DFT results

r2SCAN+rVV10 predicts that the reaction Hf-O-H* + LaCp3 → Hf-O-La(C5H5)2* + CpH (next cycle's ligand exchange; following O-H* + HfCl4 → O-HfCl3* + HCl and then O-HfCl3* + H2O → O-HfCl2(OH)* + HCl and then O-HfCl2(OH)* + H2O → O-HfCl(OH)2* + HCl and then O-HfCl(OH)2* + H2O → O-Hf(OH)3* + HCl; the grafted Hf is bonded to one O and one OH of the surface) on α-cristobalite SiO₂(101) terminated by 4.9 non-geminal single silanol groups per nm² (lateral cell area of 1.63 nm²) has a length of the newly formed La-O bond in the product of 2.20 Å.